1. Ag1 F6 V1 (C2/m), ε_[010] = +1%, uniaxial: HSE theoretical Eg^dir 2.120 eV